Compound  Space group  Case  lab value  Theory  Result
CaS2Y  P4/nmm  -  -  DFT-r2SCAN  ρ 3.66 g/cm^3; E_compound − E_competing phases 7 meV/atom; cohesive energy 5.39 eV per atom; D(EF) 0.22 per eV per atom
MgPbY  I4/mmm  -  -  DFT-PBE  ρ 6.63 g/cm^3; E_compound − E_competing phases -78 meV/atom; cohesive energy 3.32 eV per atom; D(EF) 0.35 per eV per atom
InTh3  Pm-3m  -  -  DFT-PBE  ρ 11.05 g/cm^3; cohesive energy 5.46 eV per atom; D(EF) 1.09 per eV per atom
BiPd2Te  P-6m2  -  -  DFT-r2SCAN  ρ 10.28 g/cm^3; E_compound − E_competing phases -1 meV/atom; cohesive energy 3.54 eV per atom; D(EF) 0.47 per eV per atom
Hf2PdTc  Fm-3m  -  -  r2SCAN+rVV10  ρ 13.42 g/cm^3; cohesive energy 6.75 eV per atom; D(EF) 0.70 per eV per atom
Pt3Ti  C2/m  -  -  DFT-r2SCAN  ρ 17.38 g/cm^3; E_compound − E_competing phases 52 meV/atom; cohesive energy 6.30 eV per atom; D(EF) 0.56 per eV per atom
KCu2Si  P63/mmc  -  -  DFT-r2SCAN  ρ 3.73 g/cm^3; E_compound − E_competing phases 5 meV/atom; cohesive energy 3.41 eV per atom; D(EF) 0.41 per eV per atom
CsHO  Pnma  -  -  DFT-r2SCAN  ρ 4.47 g/cm^3; E_compound − E_competing phases -166 meV/atom; cohesive energy 3.36 eV per atom
Fe2Ge2Mg  I4/mmm  -  -  DFT-r2SCAN  ρ 6.05 g/cm^3; E_compound − E_competing phases 146 meV/atom; cohesive energy 3.76 eV per atom; D(EF) 0.42 per eV per atom
RaRh  P63/mmc  -  -  DFT-r2SCAN  ρ 8.49 g/cm^3; E_compound − E_competing phases 45 meV/atom; cohesive energy 3.51 eV per atom; D(EF) 0.51 per eV per atom
Au4MgPdZn4  R-3m  -  -  DFT-r2SCAN  ρ 12.57 g/cm^3; E_compound − E_competing phases 14 meV/atom; cohesive energy 2.91 eV per atom; D(EF) 0.27 per eV per atom
Ca5Pd2Sb  I4/mcm  -  -  DFT-r2SCAN  ρ 3.98 g/cm^3; E_compound − E_competing phases 24 meV/atom; cohesive energy 3.41 eV per atom; D(EF) 0.46 per eV per atom
ordered Ta0.8Nb0.2C  I4/m  -  -  DFT-r2SCAN  ρ 13.07 g/cm^3; E_compound − E_competing phases 7 meV/atom; cohesive energy 8.31 eV per atom; D(EF) 0.31 per eV per atom
AlP4Si3Tl  Cm  -  -  r2SCAN+rVV10  ρ 3.80 g/cm^3; cohesive energy 4.08 eV per atom
K2ZnI4  P21/m  -  -  r2SCAN+rVV10  ρ 3.87 g/cm^3; E_compound − E_competing phases -10 meV/atom; cohesive energy 2.60 eV per atom
Ba3P2H2  P3m1  -  -  r2SCAN+rVV10  ρ 4.09 g/cm^3; cohesive energy 3.56 eV per atom
Cl6Cs2Th  Fm-3m  -  -  r2SCAN+rVV10  ρ 3.94 g/cm^3; E_compound − E_competing phases 17 meV/atom; cohesive energy 4.29 eV per atom
wolframite-type MgMoO4  P2/c  -  -  r2SCAN+rVV10  ρ 4.73 g/cm^3; E_compound − E_competing phases -76 meV/atom; cohesive energy 5.73 eV per atom
Ca5FSb3  P63/mcm  -  -  DFT-r2SCAN  ρ 4.09 g/cm^3; E_compound − E_competing phases 46 meV/atom; cohesive energy 3.80 eV per atom
L12 Al3Sc  -  -  density = 3.032 g/cm³ (X-ray density)  r2SCAN+rVV10  ρ 3.08 g/cm^3; E_compound − E_competing phases -85 meV/atom; cohesive energy 4.35 eV per atom; D(EF) 0.30 per eV per atom
L12 ScPt3  Pm-3m  -  -  DFT-PBE  ρ 16.29 g/cm^3; E_compound − E_competing phases -328 meV/atom; cohesive energy 6.23 eV per atom; D(EF) 0.79 per eV per atom
SiTeTh  P4/nmm  -  density = 7.97 g/cm³ (tetragonal, powder, directly measured)  r2SCAN+rVV10  ρ 8.02 g/cm^3; E_compound − E_competing phases 50 meV/atom; cohesive energy 5.57 eV per atom; D(EF) 0.19 per eV per atom
As2CsRh2  I4/mmm  -  -  DFT-PBE  ρ 6.62 g/cm^3; E_compound − E_competing phases -170 meV/atom; cohesive energy 4.24 eV per atom; D(EF) 0.32 per eV per atom
K2NbTe8Zr11  Cmmm  -  -  DFT-r2SCAN  ρ 5.77 g/cm^3; cohesive energy 4.90 eV per atom; D(EF) 0.45 per eV per atom
AsLa3S3  Pnma  -  -  r2SCAN+rVV10  ρ 5.20 g/cm^3; E_compound − E_competing phases 100 meV/atom; cohesive energy 5.82 eV per atom
FeSi-type AlPt  -  spin-restricted  AlPt (P213): density = 12.8 g/cm³ (X-ray)  DFT-r2SCAN  ρ 12.70 g/cm^3; cohesive energy 5.75 eV per atom; D(EF) 0.143 per eV per atom
CO4Sc5  I4/m  -  -  DFT-r2SCAN  ρ 4.41 g/cm^3; E_compound − E_competing phases -24 meV/atom; cohesive energy 6.72 eV per atom; D(EF) 0.32 per eV per atom
FeMn2NbO6  R3  -  -  r2SCAN+U  ρ 5.27 g/cm^3
NdScTe3  C2/c  -  -  DFT-r2SCAN  ρ 5.42 g/cm^3; E_compound − E_competing phases 75 meV/atom
ordered PbTe0.5S0.5  R-3m  -  -  r2SCAN+rVV10  ρ 7.95 g/cm^3; E_compound − E_competing phases 23 meV/atom; cohesive energy 3.50 eV per atom
Ca2S4Sn  Cmmm  -  Ca2S4Sn (orthorhombic, Pnma): density = 2.9256 g/cm³ (calculated from X-ray cell)  DFT-r2SCAN  ρ 3.07 g/cm^3; E_compound − E_competing phases 19 meV/atom
F9PbSb  C2/c  -  -  optB86b-vdW  ρ 5.22 g/cm^3